Crystal; Space group; System; Theory; Remark; Result
rhombohedral MgCN2; R-3m; +3% uniaxial strain along [0001]; r²SCAN; -; average Poisson strain -0.763 %
monoclinic Hf4ZrTiN4; P2/m; -; SevenNet-0 (machine-learned potential); -; formation energy -1.46 eV atom⁻¹
tetragonal KCuCl2; I-42d; -0.75% biaxial strain in the (001) plane; DD-RSH-CAM; -; computed bandgap 5.34 eV
2H-SnS2; P-3m1; +3% shear strain between [11-20] and [1-100]; r2SCAN+D3(BJ); -; "mean nearest-neighbor separation 2.548 Å; min. S–1NN distance 2.548 Å; longest S–neighbour distance in the first coordination sphere 2.590 Å"
Au2Al2Se3S; P1; -; r²SCAN; -; cell volume per atom 21.4 Å³ per atom
cubic HgInI; F-43m; -; B1WC; -; computed bandgap 2.25 eV
SiGe7O16; P1; -; rigid-ion Morse (force field); -; alloy formation enthalpy from the C2/c parent compounds SiO2 and GeO2 4.502 meV atom⁻¹
Al5P2As3; C2; -; SevenNet-0 (machine-learned potential); -; Debye temperature ΘD from the average sound velocity 404.6 K
monoclinic Zn2HgAsI3; Pm; -; r²SCAN; -; "crystallographic density Dx 5.358 g/cc; mean nearest-neighbor separation 2.549 Å; lattice parameter a 7.160 Å; b lattice parameter 4.473 Å; lattice parameter c 7.616 Å; conventional unit cell angle β 90.57 degrees"
tetragonal MoNiGe2; P4mm; on the lattice of MoNiCu2; HSE; -; computed bandgap 0.00 eV
orthorhombic Cu2HgTe2; Pmmn; -; PET-OMat-S (machine-learned potential); -; minimum optical phonon frequency ω_min at the Γ point (imaginary modes negative) 23.59 cm-1
Rb2K2CdSb2; R-3m; -; HSE; -; computed bandgap 1.28 eV
tetragonal WTa2Pt; P4/mmm; on the lattice of WMo2Pt; GGA-PBEsol; -; "N(E) within ~0.2 eV of EF 1.069 states/eV per atom; stiffness matrix element C12 380.3 GPa; stiffness matrix element C13 348.3 GPa; stiffness matrix element C33 370.1 GPa; stiffness matrix element C44 109.0 GPa"
cubic Sc2NiAg; Fm-3m; -; DFT-LDA; -; formation energy -0.36 eV atom⁻¹
AlSCl; P3m1; +1.5% uniaxial strain along [1-100]; DFT-LDA; -; cell volume per atom 22.1 Å³ per atom
tetragonal TiZn2Si; P4/mmm; -2% biaxial strain in the (001) plane; HSE; -; "N(E) within ~0.2 eV of EF 0.224 states/eV per atom; mean magnitude of the group velocity on the Fermi surface 7.957 10⁵ m/s; strain energy Es 10.72 meV atom⁻¹; direction-averaged in-plane stress σip (positive for tension) -6.104 GPa"
Sn5S4Te; R-3m; -; r²SCAN; without LO-TO splitting; highest Γ-point phonon frequency 221 cm-1
1T-HfSe2; P-3m1; at 6 GPa; r2SCAN+D3(BJ); -; volume change -11.42 %
trigonal EuMn2Bi2; P-3m1; -; r²SCAN; not the ground state; formation energy -0.40 eV atom⁻¹
L12 TiPt3; Pm-3m; -2% uniaxial strain along [111]; HSE; without LO-TO splitting; highest Γ-point phonon frequency 185 cm-1
alpha-CdSO4; Pmn21; at 8 GPa; HSE; -; computed bandgap 5.66 eV
tetragonal NbPd5Zn; P4/mmm; -; r²SCAN; -; "lattice parameter a 3.981 Å; lattice parameter c 6.911 Å; crystallographic density Dx 10.47 g/cc; mean nearest-neighbor separation 2.594 Å"
KNaZnTe2; I-4m2; -; r²SCAN; -; "mean clamped-ion dielectric constant 5.628; n_avg (long-wavelength limit, mean over directions) 2.372"
GeSi5C6; P31m; -; r²SCAN; -; "crystallographic density Dx 3.727 g/cc; mean nearest-neighbor separation 1.890 Å; lattice parameter a 5.367 Å; lattice parameter c 5.092 Å; ⟨dNN⟩ (Ge site, 4-fold coordination) 1.971 Å"